Cd6SSe2Te3 in Pm; LDA (remark: doubtful: it includes the strain energy of another functional's geometry); formation energy per atom: -0.45 eV/atom
Zr$_{5}$Tl in Cmmm, biaxially strained by +2.4% in the (010) plane; PET-OMAD-S (machine-learned potential); atomic volume: 22.3 Å³ per atom
Sb3AsTe3 in R-3m; rev-vdW-DF2; formation energy per atom: -0.07 eV/atom
HgAl$_{2}$Po$_{4}$ in I$\bar{4}$, biaxially strained by +1% in the (001) plane; GAM; calculated lowest direct bandgap: 0.148 eV
Ga$_{4}$Al$_{4}$Se$_{7}$S in P3m1, under 3 GPa; B3PW91; calculated band gap: 1.94 eV
CrFe in Pmma; PBEsol; frequency of the lowest Γ-point optical mode (negative values denote imaginary frequencies): -42.16 cm^-1
Rh$_{6}$Zn$_{3}$Al$_{2}$Ga in Cmmm; PBEsol; K$_{0}$: 208 GPa
HfVS$_{3}$Te in P3m1, biaxially strained by -3% in the (0001) plane; r²SCAN-L; magnetic moment per atom: 0.20 μB/atom